First-principles data

Co₃PdSi₄ [R3] / GFN1-xTB (tight binding) / shear modulus (Hill average): 55.27 GPa / Young's modulus (Hill average): 149.0 GPa / elastic constant C11: 244.1 GPa / elastic constant C12: 136.0 GPa / elastic constant C13: 126.4 GPa / elastic constant C33: 211.3 GPa
MnAlPb [P4/nmm], with the lattice vectors of MnAlGe / DFT (PBE) / magnetic moment: 0.6 μB/atom
ScGaAl₂N₄ [P4mm], ε = -3% along [100], all other strain components zero / DFT (PBE) (remark: doubtful) / static dielectric constant: 42
BaSrZrSnO6 [P4/nmm] / DFT (PBEsol) / energy relative to the F-43m order: 17.50 meV/atom
W₄SeS₇ [Cm], -3% (100) biaxial strain / PBE0@PBE / calculated band gap: 2.2 eV
Sr₂In₂SnPb [P3m1] / optB88-vdW / density of states within about 0.2 eV of the Fermi level: 0.310 states/eV per atom
In₃P₂As [I4̄m2], +1.6% (100) biaxial strain / hybrid DFT (HSE06) / calculated smallest direct gap: 0.799 eV
Hf₃W₃CN₅ [P3m1] / revTPSS (remark: doubtful: it includes the strain energy of another functional's geometry) / formation energy: -0.8 eV/atom
W₂Mo₂S₃Te₅ [Pm], under uniaxial strain of +0.75% in the [100] direction / HSE06@PBE / calculated smallest direct gap: 1.312 eV
YF₃ [Pnma], +4.5% (001) biaxial strain / DFT (PBEsol) / calculated smallest direct gap: 7.428 eV
R8 Ge [R-3] / PET-OMat-S (machine-learned potential) / energy relative to the P43212 structure: -5.71 meV/atom
Ag₂InGaO₄ [C2/m] / vdW-DF / calculated band gap: 0.6 eV
W₃AlC₂ [P6₃/mmc], +1.5% (0001) biaxial strain / DFT (LDA) / calculated band gap: 0.0 eV
SbGaSe₂Te, 2D form, biaxially strained in plane by +0.5% / PW91 (remark: doubtful) / electron affinity: 4.5 eV
GdPtGe₃ [Cmmm] / PBE+U / formation energy: -0.6 eV/atom
LiCrS₂ [C2/m] / DFT (LDA) / magnetic moment: 0.0 μB/atom
PbSnAs₂, 2D form / DFT (PBEsol) / mean in-plane Young's modulus of the sheet: 52.52 N/m
HfTiSiGe [Pmm2] / DFT (PBE) / formation energy: -0.5 eV/atom
Mg2ZnO3 [C2/m], -3% biaxial strain in the (001) plane / rigid-ion Morse (force field) / energy relative to the unstrained cell: 20.05 meV/atom / mean in-plane stress, positive in tension: -12.09 GPa
Rb2FCl [Pma2] / HSE06@PBE / calculated smallest direct gap: 6.216 eV
In2PI [P3m1], at 6 GPa / PBE+D3(BJ) / volume: 25 Å³/atom
TaNbRh₆ [P4/mmm] / DFT (PBEsol) / formation energy: -0.6 eV/atom
O3-NaScO₂, under uniaxial strain of +1.2% in the [0001] direction / PET-MAD-S 1.6+D3(BJ) (machine-learned potential) / lowest optical phonon at the zone centre (negative if imaginary): 175.0 cm⁻¹
LiPd₂Cu [Fm3̄m] / DFT (PBE) (remark: doubtful) / density of states within about 0.2 eV of the Fermi level: 0.425 states/eV per atom / mean Fermi velocity: 2.744 10⁵ m/s